Compound, System, Method, Remark, "σ(E_f) over sites, q = 0 [eV]"
an O vacancy in amorphous In-Al oxide (In:Al = 2:1), "Fermi level at the conduction band minimum, against ½O2", HSE06 (relaxed in HSE06), "a learned potential made the glass; not checked against measurements; some of its traps are shallow in r2SCAN, and may ionise in a larger cell", 0.54